Calculated properties

Compound  Functional  Remark  Bond-breaking enthalpy at 298 K [kJ mol⁻¹]
the gas-phase reaction SiMe3(SiMe3) → SiMe3 + SiMe3  CCSD(T)//PBE0-D3(BJ)  -  331.1
the gas-phase reaction Mg(allyl)2 → Mg(allyl) + allyl  r2SCAN-D4//PBE0-D3(BJ)  not checked against measurements  198.3